DFT results

formula; case; theory; remark; thermodynamic threshold (T = 0 K) [eV]
polar dissociation of an isolated InH2Br molecule to InHBr⁺ and H⁻ by electron impact; -; CCSD(T)//ωB97X-D3(BJ); not checked against measurements; 9.45
the gas-phase dissociative ionization e⁻ + H3PO4 → HOPO2OH⁺ + H + 2 e⁻; parent molecule: phosphoric acid; PBE0-D3(BJ)//ωB97X-D3(BJ); not checked against measurements; 15.31
gas-phase dissociative ionization e⁻ + Ru(CO)3(tBu-dad) → Ru(CO)3 + tBu-dad⁺ + 2 e⁻; tBu-dad: 1,4-di-tert-butyl-1,4-diazabutadiene; PBE0-D3(BJ)//ωB97X-D3(BJ); not checked against measurements; 10.87
gas-phase dissociative electron attachment e⁻ + SiMe2F → SiMeF⁻ + CH3; -; r²SCAN-D4//ωB97X-D3(BJ); not checked against measurements; 1.89
gas-phase dissociative ionization e⁻ + PMe2(OSiMe3) → PMe2⁺ + OSiMe3 + 2 e⁻; -; r²SCAN-D4//ωB97X-D3(BJ); not checked against measurements; 12.04
the gas-phase dissociative ionization e⁻ + SbBr2 → SbBr⁺ + Br + 2 e⁻; -; CCSD(T)//ωB97X-D3(BJ); not checked against measurements; 10.80
the gas-phase dissociative ionization e⁻ + Hf(SH) → Hf + SH⁺ + 2 e⁻; -; CCSD(T)//ωB97X-D3(BJ); "not checked against measurements; an atom's spin-orbit lowering may be too small; the neutral has a lower form"; 14.15
gas-phase negative ion formation via e⁻ + HOF → OH + F⁻; -; CCSD(T)//ωB97X-D3(BJ); not checked against measurements; -1.35